Calculated properties

In<sub>2</sub>SnS (I-42d)
functional: PET-OMAD-S+D3(BJ) (machine-learned potential)
E<sub>form</sub>: -0.19 eV per atom

MgZrNi<sub>2</sub> (Amm2)
functional: GGA-PBEsol
E<sub>form</sub>: -0.26 eV per atom

TlPS3 (Immm)
functional: r2SCAN+SOC
E<sub>form</sub>: -0.41 eV per atom

MoVC<sub>2</sub> (P6<sub>3</sub>/mmc)
functional: GGA-PBEsol
E<sub>form</sub>: -0.23 eV per atom

Ni<sub>5</sub>SbTe<sub>2</sub> (I4/mmm)
functional: r2SCAN+rVV10
E<sub>form</sub>: -0.19 eV per atom

Ba<sub>2</sub>Ag<sub>5</sub>BiSe<sub>3</sub>S<sub>3</sub> (Cm)
functional: r²SCAN
E<sub>form</sub>: -0.87 eV per atom

In2PbCl6 (R3)
functional: r²SCAN
E<sub>form</sub>: -1.29 eV per atom

In<sub>2</sub>BNP<sub>2</sub> (Cm)
functional: r2SCAN+SOC
E<sub>form</sub>: -0.17 eV per atom

Nb<sub>2</sub>AlN (R-3m)
functional: MS-B86bl
E<sub>form</sub>: -0.56 eV per atom

LuScHf<sub>2</sub>Ge<sub>8</sub> (Cm)
functional: BEEF-vdW
E<sub>form</sub>: -0.47 eV per atom

Na<sub>2</sub>S<sub>2</sub>O<sub>5</sub> (P2<sub>1</sub>/m)
functional: MACE-MPA-0 (machine-learned potential)
E<sub>form</sub>: -1.65 eV per atom
observed: Na2S2O5 (P21/c): formation enthalpy = -1460.7 kJ/mol (298 K)

TiNb<sub>2</sub>CoIr<sub>2</sub>Al<sub>6</sub> (Cmmm)
functional: SevenNet-l3i5 (machine-learned potential)
remark: doubtful: it relaxed to a cell whose proportions differ from the given one's by over 8%
E<sub>form</sub>: -0.54 eV per atom

ordered In<sub>0.75</sub>Al<sub>0.25</sub>Sb (R3m)
functional: r2SCAN+rVV10
remark: doubtful: it includes the strain energy of another functional's geometry
E<sub>form</sub>: -0.20 eV per atom

NaK<sub>2</sub>I<sub>3</sub> (P-3m1)
functional: r²SCAN
E<sub>form</sub>: -1.74 eV per atom

Ni<sub>6</sub>In<sub>5</sub>Sn (R32)
functional: GGA-PBEsol
E<sub>form</sub>: -0.09 eV per atom

Li<sub>2</sub>PtIn (F-43m)
functional: AM05
E<sub>form</sub>: -0.52 eV per atom

Be<sub>2</sub>Zn<sub>3</sub>CdSe<sub>2</sub>S<sub>2</sub>Te<sub>2</sub> (P1)
functional: r²SCAN
E<sub>form</sub>: -0.74 eV per atom

TaRe (Pm-3m)
functional: r²SCAN
E<sub>form</sub>: -0.50 eV per atom

InAl<sub>3</sub>N<sub>3</sub>As (Pm)
functional: HSE
remark: doubtful: it includes the strain energy of another functional's geometry
E<sub>form</sub>: -0.74 eV per atom

Nb<sub>2</sub>Ru<sub>2</sub>CN (Imm2)
functional: r2SCAN+SOC
remark: doubtful: it includes the strain energy of another functional's geometry
E<sub>form</sub>: -0.24 eV per atom

Rb<sub>3</sub>Cu<sub>2</sub>I<sub>5</sub> (Immm)
functional: MACE-MPA-0 (machine-learned potential)
E<sub>form</sub>: -1.03 eV per atom

Ag<sub>3</sub>Tl<sub>3</sub>Te<sub>5</sub>Se (Cm)
functional: LDA
remark: doubtful: it includes the strain energy of another functional's geometry
E<sub>form</sub>: -0.06 eV per atom

MnAl<sub>2</sub> (P4/mmm)
functional: RPA@PBEsol
remark: doubtful: it includes the strain energy of another functional's geometry
E<sub>form</sub>: -0.21 eV per atom

Na<sub>2</sub>AgNbO<sub>4</sub> (I-42m)
functional: MACE-MPA-0 (machine-learned potential)
E<sub>form</sub>: -1.93 eV per atom